compound & case & theory & remark & mean length of the stretching bonds [Å] \\
\hline
α-cristobalite SiO2(101) with 4.9 single silanols per nm² & band of the O-H stretch of OH bonded to Hf (the 2nd highest in wavenumber of 3 such; one mode per cell) at the reacting site before the step Hf-O-H* + SiH3(NiPr2) → Hf-O-SiH3* + HNiPr2 (earlier: HfCl4 binds at O-H and loses Cl as HCl, then H2O replaces the grafted group's Cl with OH, releasing HCl (three times)), 1.6 nm² cell & rev-vdW-DF2 & - & 0.969 \\
AlN(10-10) passivated with one NH$_{2}$ group on every outermost Al and one H atom on every outermost N & band of the N-C stretch of CH3 bonded to N (mixed with the N-C stretch of CH2 bonded to C and N; skeletal bend at Hf bonded to five N; the highest in wavenumber of 3 such; one mode per cell) at the reacting site after the step N-H* + Hf(NEtMe)4 → N-Hf(NEtMe)3* + HNEtMe, A$_{cell}$ = 0.9 nm² & GGA-PBEsol & the product may have lower forms & 1.448 \\
β-phase Si$_{3}$N$_{4}$ (0001) surface with areal densities of 6.0 NH$_{2}$/nm² and 6.0 NH/nm² & band of the antisymmetric N-H stretch of weakly hydrogen-bonded NH2 bonded to Si (2 modes per cell) at the reacting site after the step N-MoF5* + N2H4 → N-MoF4(NHNH2)* + HF (earlier: MoF6 binds at N-H and loses F as HF; one surface proton had also moved), A$_{cell}$ = 1.5 nm² & rev-vdW-DF2 & the product may have lower forms & 1.021 \\
Si(100)-(2×1), with one NH2 and one H on each dimer, and every NH2 on the same side of the row & band of the symmetric Si-C stretch of CH3 bonded to Si (mixed with the bend of NH bonded to two Si; one mode per cell) at the reacting site after the step N-H* + SiMe3(NMe2) → N-SiMe3* + HNMe2, 1.2 nm² cell & GGA-PBEsol & the product may have lower forms & 1.876 \\